Computed values

With r2SCAN+rVV10, we obtain for GaSiTe3 (C2/m, monoclinic) a mean atomic volume of 30.8 Å³/atom.